Simulation summary

- amorphous InGaZnO4, In atom (bonded to 5 O; 3.77 Å from the defect) at an O vacancy (charge 0; the missing O was bonded to 1 In, 1 Ga and 1 Zn; nearest metals Ga at 1.8 Å, In at 2.1 Å, Zn at 2.4 Å, Ga at 2.8 Å and Ga at 3.2 Å): r²SCAN (remark: such values missed their lab check, which had only other elements; a learned potential made the glass; it may ionize in a larger cell) ¹¹⁵In nuclear quadrupole coupling constant (C_Q) 116 MHz, electric field gradient asymmetry parameter 0.48